Calculated properties

1. tetragonal Mg2SnSiN4 [I-4], +1.6% [001] uniaxial strain, lateral dimensions fixed: DFT-PBE harmonic mean of the directional hole effective masses 1.142 m0, strain energy per atom 1.807 meV atom⁻¹, axial stress under uniaxial loading (tensile positive) 2.900 GPa